W6Mo5Mn (P-1) was studied in r2SCAN meta-GGA, where its electric field gradient Vzz at Mn equals -0.63 ×10²¹ V/m², its EFG asymmetry parameter η at the Mn site equals 0.83, its magnitude of the Mn quadrupole coupling constant equals 5.02 MHz and its frequency of the uppermost Mn NQR line equals 1.36 MHz.
Within r2SCAN meta-GGA, VCoGe (Pnma) is found to have a computed energy band gap of 0.00 eV.
Within r²SCAN+rVV10, Ba3Sb2 (I-42d) is found to have a barium 5p occupation number per atom of 6.0, a band center ε_5p − E_VBM of occupied Ba states of -13.56 eV, an antimony 5s occupation number per atom of 1.8, a band center ε_5s − E_VBM of occupied Sb states of -7.78 eV, an antimony 5p occupation number per atom of 5.0 and a band center ε_5p − E_VBM of occupied Sb states of -0.99 eV.
Ti2PdPt (P4/mmm) was studied in r2SCAN meta-GGA, where its mean Ti Bader volume equals 10.3 Å^3, its mean Pd Bader volume equals 18.8 Å^3 and its mean Pt Bader volume equals 22.2 Å^3.
Within r²SCAN+rVV10, Rb2OsBr4Cl2 (C2/m) is found to have a mean Rb Bader volume of 27.6 Å^3, a mean Os Bader volume of 14.8 Å^3, a mean Br Bader volume of 35.0 Å^3 and a mean Cl Bader volume of 28.7 Å^3.
Li2AgTiF8 (Cmmm) was studied in HSE06 hybrid DFT, where its computed energy band gap equals 3.01 eV.
Within r2SCAN meta-GGA, Ta2GeC (R3m) is found to have a stiffness coefficient c11 of 336 GPa, a stiffness coefficient c12 of 149 GPa, a stiffness coefficient c13 of 187 GPa, a stiffness coefficient c33 of 344 GPa, a stiffness coefficient c44 of 182 GPa and a stiffness coefficient c14 of -17.1 GPa.
Within r2SCAN meta-GGA, Ba2In15Bi2 (R-3m) is found to have a real permittivity ε′ at 633 nm of -23 and a dielectric loss factor ε″ at 633 nm wavelength of 25.